{"compound": "antipolar Pbca phase of Hf0.5Zr0.5O2", "system": "epitaxially strained to the (101) plane of the polar phase at 0% biaxial strain, in its own lowest-energy orientation, single Hf16Zr16O64 SQS", "method": "PBEsol", "remark": "not checked against measurements", "ΔE vs. polar Pca21 film [meV per formula unit]": -12.9}
{"compound": "HfO2:La (Pca2₁, 6.25% cation-site substitution, 1.56% of O sites vacant for charge balance)", "system": "epitaxially strained to the (111) plane of the polar phase at -2% biaxial strain, in its own lowest-energy orientation, single Hf30La2O63 SQS", "method": "HSE06 on r2SCAN+rVV10 geometries", "remark": "not checked against measurements", "ΔE vs. polar Pca21 film [meV per formula unit]": -2.8}
{"compound": "antipolar orthorhombic (Pbca) HfO2 with Nd on 6.25% of the cation sites and compensating vacancies on 1.56% of the O sites", "system": "clamped to the polar phase's (001) plane at 0% biaxial strain, in its own lowest orientation, one quasi-random Hf30Nd2O63 cell", "method": "HSE06 on r2SCAN+rVV10 geometries", "remark": "not checked against measurements", "ΔE vs. polar Pca21 film [meV per formula unit]": -11.1}
{"compound": "Hf0.5Zr0.5O2:Ga (Pca2₁, 12.5% cation-site substitution, 3.12% of O sites vacant for charge balance)", "system": "epitaxially strained to the (001) plane of the polar phase at -2% biaxial strain, in its own lowest-energy orientation, single Hf14Zr14Ga4O62 SQS", "method": "HSE06 on r2SCAN+rVV10 geometries", "remark": "not checked against measurements", "ΔE vs. polar Pca21 film [meV per formula unit]": -26.7}
{"compound": "HfO2:In (Pca2₁, 6.25% cation-site substitution, 1.56% of O sites vacant for charge balance)", "system": "epitaxially strained to the (111) plane of the polar phase at 0% biaxial strain, in its own lowest-energy orientation, single Hf30In2O63 SQS", "method": "r2SCAN", "remark": "not checked against measurements", "ΔE vs. polar Pca21 film [meV per formula unit]": 0.0}
{"compound": "tetragonal (P42/nmc) ZrO2 doped with 12.5 at.% Ce (cation basis)", "system": "epitaxially strained to the (111) plane of the polar phase at -2% biaxial strain, in its own lowest-energy orientation, single Zr28Ce4O64 SQS", "method": "LDA", "remark": "the same calculation in r2SCAN+rVV10 missed its lab check", "ΔE vs. polar Pca21 film [meV per formula unit]": -33.2}